DFT results

* reaction Ru(acac)2(CO)2* + H* → Ru(acac)(CO)2* + Hacac* on Ru(0001), Hacac: acetylacetone (enol), acac: acetylacetonate: harmonic transition-state theory on rev-vdW-DF2 (remark: this method missed its lab check on barriers; a lower path, on which other bonds change too, may exist; only an estimate, as no saddle converged) log10 of the forward rate constant in s⁻¹ (200 °C, per site at unit coverages) 2.4, log10 of the forward rate constant in s⁻¹ (300 °C, per site at unit coverages) 4.5, log10 of the forward rate constant in s⁻¹ (400 °C, per site at unit coverages) 6.0, log10 of the backward rate constant in s⁻¹ (300 °C, per site at unit coverages) -3.7
* MoH(CO)₃(ads) → MoH(CO)₂(ads) + CO(ads) on Mo(110): harmonic transition-state theory on RPBE//rev-vdW-DF2 log10 of the forward rate constant in s⁻¹ (200 °C) 11.0, log10 of the forward rate constant in s⁻¹ (300 °C) 11.3, log10 of the forward rate constant in s⁻¹ (400 °C) 11.5, log10 of the backward rate constant in s⁻¹ (300 °C, per site at unit coverages) 7.6